Calculated properties

Formula; Case; Functional; Remark; Energy of the final state relative to the neutral dangling bond alone and H2S in the gas [eV]
a Si dangling bond (backed by three Si) near the interface of HfO2 on Si(001); 0.7 Å into the Si from interface 2, the lower (001) face of Si against HfO2, total charge 0, reaction: Si• + H2S → Si-SH + H; r²SCAN+rVV10; "one path at one site in one model; the released atom ends up bonded, not free; not checked against measurements"; -0.97